First-principles data

r2SCAN meta-GGA predicts that SrMnOSe (P21/m, monoclinic) has a root mean square displacement (RMSD) of Sr along the crystallographic a axis at 298 K of 0.112 Å, a b-axis RMS displacement of Sr at 298 K of 0.098 Å, an rms thermal displacement of Sr atoms parallel to c at 298 K of 0.110 Å, a root mean square displacement (RMSD) of Mn along the crystallographic a axis at 298 K of 0.116 Å, a b-axis RMS displacement of Mn at 298 K of 0.119 Å and an rms thermal displacement of Mn atoms parallel to c at 298 K of 0.110 Å.

r2SCAN meta-GGA gives CdO (P63mc) an rms thermal displacement of Cd atoms parallel to c at 298 K of 0.135 Å, a 298 K rms displacement ⟨u_⊥c²⟩^(1/2) of cadmium atoms of 0.136 Å, an rms thermal displacement of O atoms parallel to c at 298 K of 0.132 Å and a 298 K rms displacement ⟨u_⊥c²⟩^(1/2) of oxygen atoms of 0.134 Å.

r2SCAN meta-GGA predicts that SmMnSbO (P4/nmm, tetragonal) has an rms thermal displacement of Sm atoms parallel to c at 298 K of 0.092 Å, a 298 K rms displacement ⟨u_⊥c²⟩^(1/2) of samarium atoms of 0.076 Å, an rms thermal displacement of Mn atoms parallel to c at 298 K of 0.110 Å, a 298 K rms displacement ⟨u_⊥c²⟩^(1/2) of manganese atoms of 0.096 Å, an rms thermal displacement of Sb atoms parallel to c at 298 K of 0.088 Å and a 298 K rms displacement ⟨u_⊥c²⟩^(1/2) of antimony atoms of 0.099 Å.

r2SCAN meta-GGA gives zircon-type DyAsO4 an rms thermal displacement of Dy atoms parallel to c at 298 K of 0.057 Å, a 298 K rms displacement ⟨u_⊥c²⟩^(1/2) of dysprosium atoms of 0.067 Å, an rms thermal displacement of As atoms parallel to c at 298 K of 0.053 Å, a 298 K rms displacement ⟨u_⊥c²⟩^(1/2) of arsenic atoms of 0.066 Å, an rms thermal displacement of O atoms parallel to c at 298 K of 0.076 Å and a 298 K rms displacement ⟨u_⊥c²⟩^(1/2) of oxygen atoms of 0.096 Å.

r²SCAN+rVV10 gives ScPSe2S2 (P-1) a root mean square displacement (RMSD) of Se along the crystallographic a axis at 298 K of 0.114 Å, a b-axis RMS displacement of Se at 298 K of 0.131 Å, an rms thermal displacement of Se atoms parallel to c at 298 K of 0.127 Å, a root mean square displacement (RMSD) of S along the crystallographic a axis at 298 K of 0.106 Å, a b-axis RMS displacement of S at 298 K of 0.112 Å and an rms thermal displacement of S atoms parallel to c at 298 K of 0.151 Å.

r2SCAN meta-GGA predicts that hexagonal perovskite Ba3MgRu2O9 has an rms thermal displacement of O atoms parallel to c at 298 K of 0.086 Å and a 298 K rms displacement ⟨u_⊥c²⟩^(1/2) of oxygen atoms of 0.087 Å.

r2SCAN meta-GGA gives Li4NpO5 (I4/m, tetragonal) an rms thermal displacement of Li atoms parallel to c at 298 K of 0.136 Å, a 298 K rms displacement ⟨u_⊥c²⟩^(1/2) of lithium atoms of 0.121 Å, an rms thermal displacement of Np atoms parallel to c at 298 K of 0.053 Å, a 298 K rms displacement ⟨u_⊥c²⟩^(1/2) of neptunium atoms of 0.060 Å, an rms thermal displacement of O atoms parallel to c at 298 K of 0.094 Å and a 298 K rms displacement ⟨u_⊥c²⟩^(1/2) of oxygen atoms of 0.085 Å.

r2SCAN meta-GGA gives Ba3Al2Si2 (Immm, orthorhombic) a root mean square displacement (RMSD) of Ba along the crystallographic a axis at 298 K of 0.111 Å, a b-axis RMS displacement of Ba at 298 K of 0.108 Å, an rms thermal displacement of Ba atoms parallel to c at 298 K of 0.112 Å, a root mean square displacement (RMSD) of Al along the crystallographic a axis at 298 K of 0.094 Å, a b-axis RMS displacement of Al at 298 K of 0.119 Å and an rms thermal displacement of Al atoms parallel to c at 298 K of 0.097 Å.

r2SCAN meta-GGA gives rammelsbergite (NiAs2) a root mean square displacement (RMSD) of Ni along the crystallographic a axis at 298 K of 0.069 Å, a b-axis RMS displacement of Ni at 298 K of 0.062 Å, an rms thermal displacement of Ni atoms parallel to c at 298 K of 0.071 Å, a root mean square displacement (RMSD) of As along the crystallographic a axis at 298 K of 0.074 Å, a b-axis RMS displacement of As at 298 K of 0.067 Å and an rms thermal displacement of As atoms parallel to c at 298 K of 0.074 Å.

r2SCAN meta-GGA gives SrGaPO (P63mc, hexagonal) an rms thermal displacement of Sr atoms parallel to c at 298 K of 0.109 Å, a 298 K rms displacement ⟨u_⊥c²⟩^(1/2) of strontium atoms of 0.085 Å, an rms thermal displacement of Ga atoms parallel to c at 298 K of 0.083 Å, a 298 K rms displacement ⟨u_⊥c²⟩^(1/2) of gallium atoms of 0.086 Å, an rms thermal displacement of P atoms parallel to c at 298 K of 0.090 Å and a 298 K rms displacement ⟨u_⊥c²⟩^(1/2) of phosphorus atoms of 0.079 Å.

r²SCAN+rVV10 gives Cs2MgCl4 (Pnma, orthorhombic) a root mean square displacement (RMSD) of Cs along the crystallographic a axis at 298 K of 0.164 Å, a b-axis RMS displacement of Cs at 298 K of 0.192 Å, an rms thermal displacement of Cs atoms parallel to c at 298 K of 0.224 Å, a root mean square displacement (RMSD) of Mg along the crystallographic a axis at 298 K of 0.148 Å, a b-axis RMS displacement of Mg at 298 K of 0.157 Å and an rms thermal displacement of Mg atoms parallel to c at 298 K of 0.153 Å.

r2SCAN meta-GGA predicts that BaPt2S3 (P41212) has an rms thermal displacement of Ba atoms parallel to c at 298 K of 0.107 Å, a 298 K rms displacement ⟨u_⊥c²⟩^(1/2) of barium atoms of 0.160 Å, an rms thermal displacement of Pt atoms parallel to c at 298 K of 0.081 Å, a 298 K rms displacement ⟨u_⊥c²⟩^(1/2) of platinum atoms of 0.098 Å, an rms thermal displacement of S atoms parallel to c at 298 K of 0.089 Å and a 298 K rms displacement ⟨u_⊥c²⟩^(1/2) of sulfur atoms of 0.122 Å.

r2SCAN meta-GGA gives ThB2O5 (C2/c, monoclinic) a root mean square displacement (RMSD) of Th along the crystallographic a axis at 298 K of 0.068 Å, a b-axis RMS displacement of Th at 298 K of 0.075 Å, an rms thermal displacement of Th atoms parallel to c at 298 K of 0.078 Å, a root mean square displacement (RMSD) of B along the crystallographic a axis at 298 K of 0.079 Å, a b-axis RMS displacement of B at 298 K of 0.100 Å and an rms thermal displacement of B atoms parallel to c at 298 K of 0.091 Å.

r²SCAN+U predicts that NaCoPO4 (P21/c, monoclinic) has a root mean square displacement (RMSD) of Na along the crystallographic a axis at 298 K of 0.132 Å, a b-axis RMS displacement of Na at 298 K of 0.142 Å, an rms thermal displacement of Na atoms parallel to c at 298 K of 0.119 Å, a root mean square displacement (RMSD) of Co along the crystallographic a axis at 298 K of 0.109 Å, a b-axis RMS displacement of Co at 298 K of 0.103 Å and an rms thermal displacement of Co atoms parallel to c at 298 K of 0.096 Å.

r2SCAN meta-GGA gives MgIn2P2 (P63/mmc, hexagonal) an rms thermal displacement of Mg atoms parallel to c at 298 K of 0.116 Å, a 298 K rms displacement ⟨u_⊥c²⟩^(1/2) of magnesium atoms of 0.130 Å, an rms thermal displacement of In atoms parallel to c at 298 K of 0.103 Å, a 298 K rms displacement ⟨u_⊥c²⟩^(1/2) of indium atoms of 0.107 Å, an rms thermal displacement of P atoms parallel to c at 298 K of 0.111 Å and a 298 K rms displacement ⟨u_⊥c²⟩^(1/2) of phosphorus atoms of 0.101 Å.

r2SCAN meta-GGA predicts that LiSi2B (P42/nmc) has an rms thermal displacement of Li atoms parallel to c at 298 K of 0.113 Å, a 298 K rms displacement ⟨u_⊥c²⟩^(1/2) of lithium atoms of 0.126 Å, an rms thermal displacement of Si atoms parallel to c at 298 K of 0.065 Å, a 298 K rms displacement ⟨u_⊥c²⟩^(1/2) of silicon atoms of 0.066 Å, an rms thermal displacement of B atoms parallel to c at 298 K of 0.074 Å and a 298 K rms displacement ⟨u_⊥c²⟩^(1/2) of boron atoms of 0.067 Å.

r2SCAN meta-GGA predicts that Cu2FeGeS4 (I-42m, tetragonal) has an rms thermal displacement of S atoms parallel to c at 298 K of 0.091 Å and a 298 K rms displacement ⟨u_⊥c²⟩^(1/2) of sulfur atoms of 0.093 Å.

r2SCAN meta-GGA predicts that Ag2InAlO4 (P-3m1, trigonal) has an rms thermal displacement of Ag atoms parallel to c at 298 K of 0.069 Å, a 298 K rms displacement ⟨u_⊥c²⟩^(1/2) of silver atoms of 0.109 Å, an rms thermal displacement of In atoms parallel to c at 298 K of 0.086 Å, a 298 K rms displacement ⟨u_⊥c²⟩^(1/2) of indium atoms of 0.065 Å, an rms thermal displacement of Al atoms parallel to c at 298 K of 0.074 Å and a 298 K rms displacement ⟨u_⊥c²⟩^(1/2) of aluminum atoms of 0.074 Å.

r²SCAN+U predicts that SrMnO2I (Cmcm, orthorhombic) has a root mean square displacement (RMSD) of Sr along the crystallographic a axis at 298 K of 0.088 Å, a b-axis RMS displacement of Sr at 298 K of 0.111 Å, an rms thermal displacement of Sr atoms parallel to c at 298 K of 0.094 Å, a root mean square displacement (RMSD) of Mn along the crystallographic a axis at 298 K of 0.075 Å, a b-axis RMS displacement of Mn at 298 K of 0.132 Å and an rms thermal displacement of Mn atoms parallel to c at 298 K of 0.069 Å.

r²SCAN+U predicts that CrGeWO6 (P42nm) has an rms thermal displacement of Cr atoms parallel to c at 298 K of 0.049 Å, a 298 K rms displacement ⟨u_⊥c²⟩^(1/2) of chromium atoms of 0.052 Å, an rms thermal displacement of Ge atoms parallel to c at 298 K of 0.049 Å, a 298 K rms displacement ⟨u_⊥c²⟩^(1/2) of germanium atoms of 0.054 Å, an rms thermal displacement of W atoms parallel to c at 298 K of 0.045 Å and a 298 K rms displacement ⟨u_⊥c²⟩^(1/2) of tungsten atoms of 0.049 Å.

r2SCAN meta-GGA predicts that Hf2N2Se (P-3m1, trigonal) has an rms thermal displacement of Hf atoms parallel to c at 298 K of 0.058 Å, a 298 K rms displacement ⟨u_⊥c²⟩^(1/2) of hafnium atoms of 0.055 Å, an rms thermal displacement of N atoms parallel to c at 298 K of 0.064 Å, a 298 K rms displacement ⟨u_⊥c²⟩^(1/2) of nitrogen atoms of 0.065 Å, an rms thermal displacement of Se atoms parallel to c at 298 K of 0.068 Å and a 298 K rms displacement ⟨u_⊥c²⟩^(1/2) of selenium atoms of 0.075 Å.

r2SCAN meta-GGA gives Ag3Bi3SnS8 (R-3m, rhombohedral) an rms thermal displacement of S atoms parallel to c at 298 K of 0.124 Å and a 298 K rms displacement ⟨u_⊥c²⟩^(1/2) of sulfur atoms of 0.129 Å.

r²SCAN+rVV10 predicts that Sr2As (I4/mmm, tetragonal) has an rms thermal displacement of Sr atoms parallel to c at 298 K of 0.119 Å, a 298 K rms displacement ⟨u_⊥c²⟩^(1/2) of strontium atoms of 0.129 Å, an rms thermal displacement of As atoms parallel to c at 298 K of 0.090 Å and a 298 K rms displacement ⟨u_⊥c²⟩^(1/2) of arsenic atoms of 0.115 Å.

r²SCAN+rVV10 predicts that Ba2SnSe3F2 (Pnma) has a root mean square displacement (RMSD) of Se along the crystallographic a axis at 298 K of 0.109 Å, a b-axis RMS displacement of Se at 298 K of 0.111 Å, an rms thermal displacement of Se atoms parallel to c at 298 K of 0.112 Å, a root mean square displacement (RMSD) of F along the crystallographic a axis at 298 K of 0.115 Å, a b-axis RMS displacement of F at 298 K of 0.114 Å and an rms thermal displacement of F atoms parallel to c at 298 K of 0.115 Å.